Calculated properties

gas-phase reaction Al(GeH3)Cl2 → AlCl2 + GeH3; a collision-limit estimate on CCSD(T)//PBE0-D3(BJ) (remark: not checked against measurements); upper bound on log10(k∞/s⁻¹) at 200 °C: -14.4; upper bound on log10(k∞/s⁻¹) at 300 °C: -8.8; upper bound on log10(k∞/s⁻¹) at 400 °C: -4.9
the gas-phase reaction Cd(NEt2)2 → Cd(NEt2) + NEt2; a collision-limit estimate on CCSD(T)//PBE0-D3(BJ) (remark: not checked against measurements; a large T1 diagnostic; the program warned about an electronic state); upper bound on log10(k∞/s⁻¹) at 200 °C: -6.6; upper bound on log10(k∞/s⁻¹) at 300 °C: -2.0; upper bound on log10(k∞/s⁻¹) at 400 °C: 1.3
gas-phase reaction Fe(Me-amd)3 → Fe(Me-amd)2 + Me-amd, Me-amd: N,N'-dimethylacetamidinato; a collision-limit estimate on r²SCAN-D4//PBE0-D3(BJ) (remark: not checked against measurements; a ground state's spin is unsure); upper bound on log10(k∞/s⁻¹) at 300 °C: 0.6